First-principles data

## Sb2AsTeS in C2/m
rev-vdW-DF2 results
volume per atom: 27.4 Å³ per atom